aqueous [TeF2(OH)2] (seesaw, singlet) was studied in B3LYP-D4/C-PCM with no outer waters, where its shortest Te–F bond distance equals 2.007 angstrom, its maximum Te–F bond length equals 2.041 angstrom and its bond distance between tellurium and the hydroxyl oxygen equals 1.951 angstrom.